DFT results

crystal & space group & method & net magnetic moment [μB per atom] \\
\hline
SrBe2F6 & Fmm2 & r²SCAN & 0.0 \\